Computed values

## NaTlFeBr5 in C2/c
HSE results
theoretical energy gap: 2.48 eV

## C13H13Cl2CuN3OS in P-1
HSE results
theoretical energy gap: 2.26 eV

## CdAl2Br6Cl2 in P-3
HSE results
theoretical energy gap: 4.35 eV

## BaSrMnZn2As2O2 in I4mm
HSE results
theoretical energy gap: 0.00 eV

## Dy2NpN4 in Pbam
HSE results
remark: 4f levels left out
theoretical energy gap: 2.19 eV

## AcGaS3 in C2/m
HSE results
theoretical energy gap: 2.76 eV

## Na2AgF6 in P2_1/c
HSE results
theoretical energy gap: 2.36 eV

## PON in Cc
HSE results
theoretical energy gap: 6.71 eV

## Na5CoF8 in Cmmm
HSE results
theoretical energy gap: 4.12 eV

## NASICON-type CdZr4(PO4)6
HSE results
theoretical energy gap: 5.88 eV

## MgRu4Sn3 in I4/mmm
HSE results
theoretical energy gap: 0.00 eV

## SrPb2SnBr8 in P2/m
HSE results
theoretical energy gap: 2.99 eV